Formula & Theory & Remark & Activation barrier from reactants adsorbed at infinite separation [eV] \\
\hline
surface reaction N(CH₃)₂(ads) + H₂O(ads) → HN(CH₃)₂(ads) + OH(ads) on Mo(110) & rev-vdW-DF2 & this method missed its lab check & 0.43 \\